Computed values

When LaO₁₂Pb₃RhTi₃ [R3] is calculated with r2SCAN, the magnetization M is 0.00 Bohr magnetons per atom.
We ran r2SCAN on O₆RhSc₃ [R3̄] and found that its magnetization M is 0.00 Bohr magnetons per atom.
We ran r2SCAN on Mn₃PbPd₆ [P4/mmm] and found that its magnetization M is 0.01 Bohr magnetons per atom.
We ran r2SCAN on CuSe₃₂Zn₃₂ [R3m] and found that its magnetization M is 0.00 Bohr magnetons per atom.